[HSE06-D3(BJ)//r2SCAN+rVV10 with a ωB97M-V cluster correction] α-cristobalite SiO2(101) with 4.9 single silanols per nm², reaction Si-O-H* + Sn(NMe2)4 → Si-O-Sn(NMe2)3* + HNMe2 (next cycle's ligand exchange; following O-H* + SiCl4 → O-SiCl3* + HCl and then O-SiCl3* + H2O → O-SiCl2(OH)* + HCl and then O-SiCl2(OH)* + H2O → O-SiCl(OH)2* + HCl and then O-SiCl(OH)2* + H2O → O-Si(OH)3* + HCl; the grafted Si is bonded to one O of the surface), 1.63 nm² cell (remark: not checked against measurements): E_ads before reaction (negative = bound) = -1.48 eV, E_rxn (non-interacting reactants to non-interacting products) = -1.23 eV, E(adsorbed products before desorption) − E(separated reactants) = -1.99 eV, E_des of the gas-phase product = 0.76 eV
[rev-vdW-DF2//r2SCAN+rVV10] β-Si3N4(0001) with 6.0 NH2 and 6.0 NH per nm², reaction N-Si(SiCl3)Cl2* + N2H4 → N-Si(SiCl3)Cl(NHNH2)* + HCl (co-reactant's ligand exchange; following N-H* + Si2Cl6 → N-Si(SiCl3)Cl2* + HCl; the grafted Si is bonded to one NH of the surface; SiCl3 = trichlorosilyl), 1.50 nm² cell (remark: not checked against measurements): reactant adsorption energy (negative if bound) = -0.72 eV, reaction energy with both reactants and products at infinite separation = 0.36 eV, E_rxn at the most stable site found (separated products vs. separated reactants) = 0.15 eV, energy of reaction from isolated reactants to adsorbed products, before any product desorbs = -0.62 eV, desorption energy of the gas-phase product = 0.98 eV
[rev-vdW-DF2//r2SCAN+rVV10] hydroxylated monoclinic ZrO2(-111) surface bearing 4.5 bridging OH per nm², reaction O-H* + HfCp(NMe2)3 → O-Hf(C5H5)(NMe2)2* + HNMe2 (first ligand exchange), in-plane supercell area of 1.33 nm² (remark: not checked against measurements; includes a rearrangement of the surface): E_ads before reaction (negative = bound) = -1.20 eV
[rev-vdW-DF2//r2SCAN+rVV10] monoclinic HfO2(-111) bearing 2.3 terminal OH and 2.3 bridging OH per nm² (hydroxylated), reaction O-SiH(NMe2)2* + H2O → O-SiH(NMe2)(OH)* + HNMe2 (co-reactant's ligand exchange; following O-H* + SiH(NMe2)3 → O-SiH(NMe2)2* + HNMe2; the grafted Si is bonded to one O of the surface), in-plane supercell area of 1.31 nm² (remark: not checked against measurements): E_ads before reaction (negative = bound) = -1.25 eV, E_rxn (non-interacting reactants to non-interacting products) = -0.98 eV
[rev-vdW-DF2//r2SCAN+rVV10] clean vicinal Si(001)-2×1 with rebonded SB steps, reaction C2H2(g) → C2H2* (addition to dangling bonds; one C atom bonds to each site) at two neighbouring rebonded atoms at a step's foot (bare Si and bare Si), A = 4.73 nm² per surface cell (remark: not checked against measurements; a structure isn't fully relaxed; its electronic state is in doubt; the steps were kept buckled, though a level form with spins is lower in some methods; the surface has already gained unpaired spins): reactant adsorption energy (negative if bound) = -2.81 eV
[rev-vdW-DF2//r2SCAN+rVV10] (10-14) MgCl2 surface, ligand transfer Cl* + Si(CH3)3(NMe2) → NMe2* + SiCl(CH3)3, which hands NMe2 to a top Mg atom (originally bonded to 5 Cl), surface area of 1.56 nm² per cell (remark: not checked against measurements): reactant adsorption energy before reaction (negative means binding) = -0.94 eV, energy of the separated products relative to the separated reactants = 0.37 eV, energy of reaction from the isolated reactants to the adsorbed products, without desorption = 1.07 eV
[ωB97M-V//r2SCAN+rVV10] ScF3(100) (6-fold coordinated site), ligand transfer F* + BCl3 → Cl* + BFCl2, which hands Cl to a top Sc atom (originally bonded to 6 F), surface area of 1.62 nm² per cell (remark: not checked against measurements): reactant adsorption energy before reaction (negative means binding) = -1.29 eV, energy of the separated products relative to the separated reactants = -0.63 eV, energy of reaction from the isolated reactants to the adsorbed products, without desorption = -2.01 eV, desorption energy of the volatile product = 1.39 eV
[HSE06-D3(BJ)//r2SCAN+rVV10] 4H-polytype SiC(0001) carrying one H on every surface Si atom, reaction Si-H* + WF6 → Si-WF5* + HF (ligand exchange on a hydrogen-ended surface), in-plane supercell area of 0.98 nm² (remark: not checked against measurements; on the hexagonally stacked one of this polytype's two terraces): E_ads before reaction (negative = bound) = -0.32 eV, E_rxn (non-interacting reactants to non-interacting products) = 1.81 eV, E(adsorbed products before desorption) − E(separated reactants) = 2.14 eV, E_des of the gas-phase product = -0.32 eV
[rev-vdW-DF2//r2SCAN+rVV10] pristine AlAs(001) c(4×4)β, reaction Ga(C2H5)3(g) → Ga(C2H5)2* + C2H5* (dissociative adsorption) at the two atoms of one dimer (bare As and bare As), for the centre dimer of a block in a cell of 1.28 nm² (remark: not checked against measurements): reactant adsorption energy (negative if bound) = -0.74 eV, E_rxn at the most stable site found (product vs. separated reactants) = -1.42 eV
[RPBE//r2SCAN+rVV10] amorphous AlOF, ligand transfer F* + SiCl(CH3)3 → Cl* + SiF(CH3)3, which hands Cl to a top Al atom (originally bonded to 4 F and 2 O), 1.39 nm² cell (remark: not checked against measurements; one site of one small amorphous model; the starting site has a lower form): reactant adsorption energy before reaction (negative means binding) = 0.26 eV, energy of the separated products relative to the separated reactants = 0.09 eV, energy of reaction from the isolated reactants to the adsorbed products, without desorption = -0.19 eV, desorption energy of the volatile product = 0.28 eV
[RPBE//r2SCAN+rVV10] bare RuO2(110) surface, etch step *Ru + *OH + HF(g) → *Ru-F + H2O(g) (HF turning OH into H2O; once the site has reacted with 1 HF), surface area of 1.18 nm² per cell (remark: not checked against measurements; its electronic state is in doubt; r2SCAN+rVV10's magnetism here may be an artefact): reactant adsorption energy before reaction (negative means binding) = -0.54 eV, energy of the separated products relative to the separated reactants = 0.88 eV, reaction energy ΔE = E(separated products) − E(separated reactants), best site found = 0.11 eV, energy of reaction from the isolated reactants to the adsorbed products, without desorption = -0.53 eV
[RPBE//r2SCAN+rVV10] clean InAs(001)-β2(2×4), reaction H2O(g) → OH* + H* (dissociative adsorption; OH goes to the In atom and H to the As atom) at a threefold atom at the trench's edge and the dimer atom that it bears (bare In and bare As), A = 2.96 nm² per surface cell (remark: not checked against measurements): reactant adsorption energy (negative if bound) = -0.28 eV, E_rxn (product vs. separated reactants) = 0.24 eV
[r2SCAN+rVV10] Si0.5Ge0.5(100)-(2×1), with one Cl on each dimer atom, etch step (*Ge)2(*GeCl)SiCl + Cl(g) → (*Ge)(*GeCl)SiCl2 + *Ge• (Cl• breaking the Si-Ge back bond, from the Si side), at a site where one Si atom starts bonded to Cl at 2.04, Ge at 2.38, Ge at 2.39, Ge at 2.46 Å, 1.22 nm² cell (remark: not checked against measurements; one random arrangement of the alloy; without the halogen atom's spin-orbit coupling): reactant adsorption energy before reaction (negative means binding) = -0.31 eV
[ωB97M-V//r2SCAN+rVV10] α-AlF3(01-12) with one added AlF3 unit, ligand transfer F* + AlCl(CH3)2 → CH3* + AlFCl(CH3), which hands CH3 to the added Al atom (originally bonded to 5 F; already with 1 CH3 in place of as many F), 1.92 nm² cell (remark: not checked against measurements): reactant adsorption energy before reaction (negative means binding) = -2.19 eV, energy of the separated products relative to the separated reactants = 0.42 eV, energy of reaction from the isolated reactants to the adsorbed products, without desorption = -2.51 eV, desorption energy of the volatile product = 2.94 eV
[HSE06-D3(BJ)//r2SCAN+rVV10] otherwise adsorbate-free InN(10-10) surface, reaction H2O(g) + H* → OH* + H2(g) (exchange with a surface group; the molecule's H atom bonds to the surface group's H atom, and the rest of the molecule stays on the surface) at a surface In atom, A = 1.61 nm² per surface cell (remark: not checked against measurements): reactant adsorption energy (negative if bound) = -0.87 eV, reaction energy with both reactants and products at infinite separation = -0.14 eV, energy of reaction from isolated reactants to adsorbed products, before any product desorbs = -0.25 eV, desorption energy of the gas-phase product = 0.11 eV
[rev-vdW-DF2//r2SCAN+rVV10] clean Ge(001)-2×1, reaction Si4H10(g) → Si2H5* + Si2H5* (dissociative adsorption; the two halves go to facing atoms of two dimer rows) at whichever two nearby dimer atoms give the lowest path (bare Ge and bare Ge), 2.56 nm² cell (remark: not checked against measurements): reactant adsorption energy (negative if bound) = -0.74 eV, E_rxn (product vs. separated reactants) = -1.47 eV, E_rxn at the most stable site found (product vs. separated reactants) = -1.67 eV